Simulation summary

Ru3MnY2 (P63/mmc), (10-10) facet
functional: r²SCAN
surface energy: 1.83 J m⁻²

B10F12 (I41/a), (100) facet
functional: r2SCAN+rVV10
surface energy: 0.13 J m⁻²

SnHf3O8 (P1), (-111) facet
functional: r²SCAN
surface energy: 1.35 J m⁻²

AuSrP (P63/mmc), (11-23) facet
functional: r2SCAN+rVV10
surface energy: 0.99 J m⁻²

ordered W0.25Mo0.75 (Fm-3m), (221) facet
functional: r²SCAN
surface energy: 3.34 J m⁻²

PdAs2 (C2/c), (201) facet
functional: r²SCAN
surface energy: 1.02 J m⁻²

TaVMo (Imma), (100) surface
functional: r²SCAN
surface energy: 3.26 J m⁻²

spinel Cr2MgS4, (311) facet
functional: r2SCAN+rVV10
remark: may be polar
surface energy: 1.12 J m⁻²

V2CaO6 (C2/m), (110) facet
functional: r²SCAN
surface energy: 0.58 J m⁻²

CdI2-type SiS2 (P-3m1), (0001) surface
functional: r2SCAN+rVV10
surface energy: 0.15 J m⁻²

ZnGeAsP (I212121), (102) facet
functional: r²SCAN
surface energy: 0.81 J m⁻²

Co (Fm-3m), (211) surface
functional: r²SCAN
surface energy: 2.69 J m⁻²
expt.: Co (Fm-3m): mean surface energy 2.282 J/m² (high temperature, near melting point)

MnCdS2 (P3m1), (10-10) facet
functional: r²SCAN
surface energy: 0.49 J m⁻²

BaNi2Zn9 (I41/amd), (112) surface, no spin
functional: r²SCAN
surface energy: 1.07 J m⁻²

WHfSi (Pnma), (101) facet
functional: r²SCAN
surface energy: 2.56 J m⁻²

BaTeS3 (Pnma), (110) surface
functional: r2SCAN+rVV10
surface energy: 0.41 J m⁻²

AlGa4Co (I4/mcm), (100) facet, no spin
functional: GGA-PBEsol
surface energy: 1.15 J m⁻²

gamma′-GaNi3, (111) facet
functional: r²SCAN
surface energy: 1.82 J m⁻²

NiSc3C4 (Immm), (112) facet, no spin
functional: r²SCAN
surface energy: 1.57 J m⁻²

BeSiAsP (I212121), (010) facet
functional: r²SCAN
surface energy: 1.20 J m⁻²

Ti2V3C4 (C2/m), (20-3) surface
functional: r²SCAN
surface energy: 2.08 J m⁻²

Rb2Te2 (P-62m), (11-22) facet
functional: r2SCAN+rVV10
surface energy: 0.29 J m⁻²

ZnCu2Cl4 (I-42m), (001) facet
functional: r²SCAN
remark: may be polar
surface energy: 0.93 J m⁻²

Y4Ni3C5 (C2/m), (001) surface, no spin
functional: r²SCAN
surface energy: 1.54 J m⁻²

CdSb2 (I4122), (321) surface
functional: r²SCAN
remark: may be polar
surface energy: 0.43 J m⁻²

MnLi2SiS4 (I-4), (101) facet
functional: r²SCAN
remark: may be polar
surface energy: 0.60 J m⁻²

Mo3Si4 (I4/mmm), (107) facet
functional: r²SCAN
surface energy: 1.64 J m⁻²

marcasite FeS2 (Pnnm), (210) surface, no spin
functional: r²SCAN
surface energy: 1.51 J m⁻²

Ca2BaO3 (P-3m1), (10-13) facet
functional: r²SCAN
surface energy: 0.65 J m⁻²

NbLiO2 (P63/mmc), (0001) facet
functional: r2SCAN+rVV10
remark: may be polar
surface energy: 2.49 J m⁻²

Au3InBi2 (Cmcm), (310) surface
functional: r²SCAN
surface energy: 0.49 J m⁻²

chalcopyrite SnCdAs2, (102) facet
functional: r²SCAN
surface energy: 0.59 J m⁻²